DFT results

* pristine Ru(0001) slab, band of the C-O stretch of O bonded to C and Ru (the lower in wavenumber of 2 such; one mode per cell) at the reacting site after the step W(CO)6 → W(CO)5* + CO*, cell area 1.0 nm²: r2SCAN+rVV10 (remark: not checked against measurements; the product may have lower forms) infrared intensity (per cell, field normal to the surface) 2.8 km/mol
* hexagonal lanthanum oxide (P-3m1, no. 164), vanadium replacing La, charge +1, spin 1/2, about Cs symmetry, nucleus: O with 1 V at 1.83 Å and 3 La at 2.41 Å, 1.83 Å from the atom with the most spin: r2SCAN on HSE06 geometries quadrupole coupling eQVzz/h of ¹⁷O -2.52 MHz, net spin on the atom (in its Voronoi cell) 0.040 electrons
* non-crystalline In–Ga–Zn oxide with [In]:[Ga]:[Zn] = 10:1:1, O atom (neighbours Ga at 1.91 Å (which has 4 O), In at 2.11 Å (5 O), In at 2.26 Å (6 O), In at 2.30 Å (6 O)), melt-quench model no. 6, without defects, 1 eV smearing, energy calibration from the experimental ZnO peak position: LAK with a full core hole on r2SCAN geometries (remark: such values missed their lab check; a learned potential made the glass) onset of the O K-edge absorption (where the cross-section reaches 0.25 Mb) 531.96 eV, centroid of the O K-edge absorption (over 528 to 548 eV) 538.40 eV, peak energy of the O K-edge absorption (1st of 2 peaks) 533.8 eV, peak energy of the O K-edge absorption (2nd of 2 peaks) 537.7 eV
* rutile TiO2 (P42/mnm), Ru on Ti's site, charge +1, spin 3/2, about D2h symmetry, nucleus: Ti with 6 O at 1.93 to 2.02 Å, 3.59 Å from the atom with the most spin, mean of 4 alike: DD-PBE0 on HSE06 geometries (remark: hardly checked against measurements for such a metal) isotropic ⁴⁷Ti hyperfine coupling a -0.84 MHz, axial ⁴⁷Ti hyperfine coupling b (A∥ = a + 2b) -0.18 MHz
* amorphous In-Ga oxide (In:Ga = 1:1), O atom (bonded to 1 In and 2 Ga at 1.82 to 2.07 Å), defect-free, quenched sample 5: LAK on r2SCAN geometries (remark: such values missed their lab check; a learned potential made the glass) quadrupole coupling C_Q of ¹⁷O 4.46 MHz
* threefold As with two Ga and one As neighbour, carrying a dangling bond, near the interface of Al2O3 on As-terminated GaAs(001), 1.6 Å into the GaAs from interface 2, the lower As-terminated (001) face of GaAs against Al2O3, total charge 0, reaction: As-H → H in one of that atom's back bonds: RPBE (remark: one path at one site in one model; the bonds that change differ from those named; not checked against measurements) reverse barrier 0.99 eV
* V_O with NH added, near the amorphous HfO2/amorphous SiO2 interface, distance from interface 1 into the amorphous HfO2: 1.2 Å: HISS (remark: one site in one model; a metastable level in HSE06; its depth differs with its charge; the same calculation in HSE06 missed its lab check) transition level above valence band of amorphous HfO2 (+1/0) 1.48 eV
* V_Ga near the HfO2/(0001)-oriented GaN interface, GaN side of interface 1, the Ga-face (0001) of GaN facing HfO2, 6.1 Å in, 4 N neighbours: HSE (remark: one site in one model) net spin moment (charge state 0) 3 μB, shortest distance across the vacancy, N-N (charge state 0) 3.44 Å, largest Hirshfeld spin of one atom, on N (charge state 0) 0.74 μB
* amorphous Si2N2O, reaction Si-O + CH3OH → Si-OCH3 + H-O of one molecule with one Si-O bond, at one 1.64 Å bond picked as typical, with the attacked Si bonded to 1 O and 3 N, and the leaving O to 2 Si at an angle of 114° to the bond, in the product: r2SCAN+rVV10 (remark: a learned potential made the glass; other bonds change too; the attacked bond doesn't fully break) Bader charge of the attacked Si 3.13 e, Bader charge of the leaving O -1.57 e, Bader charge of the molecule's O -1.42 e, Bader charge of the transferred H 0.69 e
* reactant complex of the gas-phase abstraction Sc(acac)3 + OH → Sc(CH3C(O)CHC(CH2)O)(acac)2 + H2O, doublet; acac: acetylacetonate: r2SCAN-D4//ωB97X-D3(BJ) (remark: not checked against measurements) enthalpy at 298 K relative to the separated reactants -55.7 kJ/mol
* β-silicon nitride, Al-Al pair (Al_Si–Al_Si), charge -1, spin 1/2, about Cs symmetry, nucleus: Si with 4 N at 1.72 to 1.73 Å, 1.73 Å from the atom with the most spin: HSE (remark: the isotropic part lacks core polarization) isotropic ²⁹Si hyperfine coupling a 30.1 MHz, axial ²⁹Si hyperfine coupling b (A∥ = a + 2b) 0.38 MHz
* otherwise H-covered diamond(001)-2×1, reaction H(g) + CH3* → CH4(g) (abstraction by a radical) at a surface C atom, a neighbouring C bears H, 1.01 nm² cell: transition-state theory on ωB97M-V//r2SCAN+rVV10 (remark: r2SCAN+rVV10 missed its lab check on barriers) log10 of the rate of crossing the barrier in s⁻¹ (from the gas at 1 Torr, per free site, 700 °C) -2.4, log10 of the rate of crossing the barrier in s⁻¹ (from the gas at 1 Torr, per free site, 900 °C) -1.0, log10 of the rate of crossing the barrier in s⁻¹ (from the gas at 1 Torr, per free site, 1100 °C) -0.1
* monoclinic hafnium oxide (P21/c, no. 14), Y-La pair (Y_Hf–La_Hf), charge -1, spin 1/2, about C1 symmetry, nucleus: Hf with 7 O at 2.01 to 2.33 Å, 2.06 Å from the atom with the most spin: DD-PBE0 on HSE06 geometries (remark: this charge is never the stable one; the isotropic part lacks core polarization) isotropic ¹⁷⁷Hf hyperfine coupling a -24.3 MHz, axial ¹⁷⁷Hf hyperfine coupling b (A∥ = a + 2b) -1.06 MHz
* reaction SiH3N(CH3)2* → N(CH3)2* + SiH3* on Ru/Si-terminated CsCl-type RuSi(110) precovered with 7.2 Cl per nm², surface cell area 0.97 nm²: r2SCAN+rVV10//rev-vdW-DF2 (remark: the same calculation in rev-vdW-DF2 missed its lab check on clean surfaces' barriers; the surface itself rearranges; the layer rearranges into a higher form than its reference, and a lower one may exist; the barrier may be too high, as the path starts above the reactants' lowest state; only an estimate, as no saddle converged) activation barrier from the adsorbed reactant 2.94 eV
* (101) surface of α-cristobalite SiO2 with 4.9 Q³ silanols/nm², band of the Si-O stretch of OH bonded to Si (mixed with the motion of the slab's own bonds; the lower in wavenumber of 2 such; one mode per cell) at the reacting site before the step Al-O-H* + Hf(NMe2)4 → Al-O-Hf(NMe2)3* + HNMe2 (earlier: AlMe3 monomer binds at O-H and loses Me as CH4, then H2O replaces the grafted group's Me with OH, releasing CH4 (twice)), cell area 1.6 nm²: rev-vdW-DF2 (remark: not checked against measurements) infrared intensity (per cell, field normal to the surface) 9.2 km/mol
* surface reaction AlH(CH3)2Cl_ads → AlH(CH3)2_ads + Cl_ads on RuAl(110), Al/Ru termination: harmonic transition-state theory on optB88-vdW//rev-vdW-DF2 (remark: the same calculation in rev-vdW-DF2 missed its lab check on barriers; the saddle is mainly another motion than the bond's breaking; further bonds break past the saddle) log10 of the forward rate constant in s⁻¹ (200 °C) 13.0, log10 of the forward rate constant in s⁻¹ (300 °C) 13.1, log10 of the forward rate constant in s⁻¹ (400 °C) 13.1, log10 of the backward rate constant in s⁻¹ (300 °C, per site at unit coverages) 8.6